| Compound | Symmetry | Case | measured | Theory | Remark | Result |
|---|---|---|---|---|---|---|
| orthorhombic InLaO₃ | Pnma | -1.5% uniaxial strain along [100] | - | r2SCAN0 | - | calculated minimum direct band gap 5.652 eV; strain-induced change in total energy 1.669 meV atom⁻¹; uniaxial stress (+ tensile, − compressive) -2.568 GPa |
| barium magnesium chromium oxide (Ba₂MgCrO₆) | Fm3̄m | - | - | DFT-r2SCAN | - | formation energy -2.58 eV atom⁻¹ |
| ilmenite-type MgGeO3 | R-3 | - | - | DFT-PBEsol | - | frequency of the lowest Γ-point optical mode (negative values denote imaginary frequencies) 197.1 cm⁻¹ |
| LiInTe2 | P-3m1 | +1.5% uniaxial strain along [11-20] | unstrained LiInTe2 (tetragonal, I-42d): band gap 1.5 eV (direct) | DFT-r2SCAN | - | calculated minimum direct band gap 1.206 eV |
| LaZnSi | P63/mmc | - | - | MACE-MPA-0 (machine-learned potential) | - | K0 68 GPa |
| lanthanum bismuth oxide (LaBiO₄) | C2/c | - | - | SevenNet-l3i5 (machine-learned potential) | - | average volume per atom 15.2 A^3/atom |
| nickel arsenide (NiAs₂) | C2/c | - | - | DFT (LDA) | - | Hill shear modulus 53.67 GPa; Hill-averaged Young's modulus 136.2 GPa; Poisson's ratio νH in the Hill approximation 0.269; isotropic aggregate VP 4.955 km/s; shear sound speed (polycrystalline) 2.785 km/s |
| Cu₂SiO₃ | Cmc2₁ | - | - | SevenNet-0 (machine-learned potential) | doubtful | average volume per atom 13.7 A^3/atom |
| MgIr₃ intermetallic | Imm2 | - | - | vdW-DF-cx | - | density of states within about 0.2 eV of the Fermi energy 0.477 states/eV per atom; mean Fermi velocity ⟨vF⟩ 5.474 10⁵ m/s |
| Ga₂AsPS₆Se₂ | P1 | - | - | DFT-PBEsol | - | electron band mass 0.72 mₑ |
| niobium vanadium oxide (NbVO₅) | Ama2 | +1.2% biaxial strain in the (001) plane | - | DFT-HSE06 | - | calculated E_gap 3.47 eV |
| Pt₃HfS₃Se₅ | Pm | - | - | r2SCAN+D3(BJ) | - | calculated minimum direct band gap 0.701 eV |